Within rev-vdW-DF2, the reaction Ti(NH3)F* → TiF* + NH3* on N/Ti-terminated TiN(100) is found to have a Ti-N distance in the transition state (breaking bond) of 2.75 Å, a magnitude of the transition state's imaginary frequency (rigid slab) of 152 cm-1, a net Bader charge on the adsorbate in the transition state of 0.58 e and a zero-point correction to the forward barrier of -0.01 eV.